crystal & system & method & remark & change in adsorption energy from the clean surface (positive if weaker) [eV] \\
\hline
H2 adsorbed on Mo(110) precovered with 6.2 Br per nm² & 1.12 nm² cell & rev-vdW-DF2 & this method missed its lab check on clean surfaces; it may split as it lands & 0.08 \\
O-precovered Ru(0001) (7.5 O per nm²) with adsorbed PF₃ & supercell area of 1.59 nm² & optB88-vdW//rev-vdW-DF2 & the same calculation in rev-vdW-DF2 missed its lab check on clean surfaces; the clean surface's cell may differ in width & 0.18 \\